First-principles data

| formula | system | functional | remark | result |
|---|---|---|---|---|
| (111)-oriented germanium passivated with one hydrogen atom on each topmost atom | ordered monolayer of the alkyne C20H38 (Ge-H* + R-C≡CH → Ge-CH=CHR*, R = octadecyl), 1-molecule cell, 3.61 molecules/nm² | optB88-vdW on rev-vdW-DF2 geometries | this kind of calculation missed its lab check; such changes were mostly too negative | vacuum level shift ΔE$_{vac}$ on coating, excluding band bending -0.87 eV |
| bare (0001)-oriented cobalt surface | ordered monolayer of the phosphonic acid C12H11O3P (R-PO(OH)2 → RPO3H* + ½ H2, R = biphenyl-4-yl), 1-molecule cell, 3.17 molecules/nm² | rev-vdW-DF2 | this kind of calculation missed its lab check; such changes were mostly too negative | coating-induced work function change -1.58 eV |
| hydroxylated wurtzite ZnO(0001), with 5.6 bridging OH per nm² | ordered monolayer of the silanetriol C10H7F17O3Si (O-H* + R-Si(OH)3 → O-Si(OH)2R* + H2O, R = 1H,1H,2H,2H-perfluorodecyl), 2.77 molecules per nm², 1 per cell | optB88-vdW on rev-vdW-DF2 geometries | this kind of calculation missed its lab check; the polar slab has an unscreened field; such changes were mostly too negative; the silanes aren't cross-linked; protons moved, so the layer isn't quite the equation's product; includes a rearrangement of the surface | vacuum level shift ΔE$_{vac}$ on coating, excluding band bending 3.23 eV |
| unfunctionalized RuAl(110) | ordered monolayer of the alcohol C8H18O (R-OH → RO* + ½ H2, R = octyl), 2-molecule cell, 5.32 molecules/nm² | rev-vdW-DF2 | this kind of calculation missed its lab check; r2SCAN+rVV10's magnetism here may be an artefact; such changes were mostly too negative | coating-induced work function change -2.18 eV |